Simulation summary

ωB97X-D3(BJ) gives the gas-phase abstraction Ru(CH2CHCH2)2(cod) + CH3 → Ru(cyclo[CH2CH2CHCHCH2CHCHCH])(CH2CHCH2)2 + CH4 (cod: 1,5-cyclooctadiene) a ΔS‡ (298 K, 1 bar, doublet path, vs. separated reactants) of -129.6 J/(mol K) and a ZPE(TS) − ΣZPE(isolated reactants) for the doublet path of -3.4 kJ/mol.

PBE0-D3(BJ) gives the gas-phase reaction Cu(iPr-amd) → Cu(CH3) + CH3CH(CH3)NC(CH3)NCHCH3 (iPr-amd: N,N'-diisopropylacetamidinate) (remark: the same calculation in ωB97M-V missed its lab check on main-group barriers; the saddle lies below the separated products) an activation entropy at 298 K and 1 bar (one step) of -14 J/(mol K).

ωB97X-D3(BJ) gives the protonolysis reaction Ti(OH)₂I₂(g) + H₂O(g) → Ti(OH)₃I(g) + HI(g) an entropy of activation at 298 K with respect to the free reactants (singlet channel, 1 bar standard state) of -148.1 J/(mol K) and a vibrational zero-point component of Δ‡H on the singlet PES referenced to the separated reactants of -6.9 kJ/mol.

ωB97X-D3(BJ) gives the abstraction reaction Zn(C₂H₅)₂ + NH₂ → Zn(C₂H₄)(C₂H₅) + NH₃ in the gas phase a ΔS‡ (298 K, 1 bar, doublet path, vs. separated reactants) of -149.9 J/(mol K) and a ZPE(TS) − ΣZPE(isolated reactants) for the doublet path of -1.4 kJ/mol.